- ZrSnSe4 (#82): PBEsol electron effective mass 0.68 electron masses
- HfInN2 (#123), periodic 1/1 multilayer: HSE06 calculated band gap 0.0 eV
- SrMgCoGa2 (#123): WC (remark: doubtful) magnetic moment 0.0 μB per atom
- Pt3Rh3Mg4In2 (#123), periodic 1/1 multilayer: r2SCAN+D3(BJ)-ATM volume 16 Å³ per atom